{"formula": "SnGeSi2O8", "sg": "Pm", "case": "superlattice, 2/2 stacking", "xc": "DFT-PBEsol", "orientationally averaged effective hole mass (harmonic average) [m_e]": 1.416}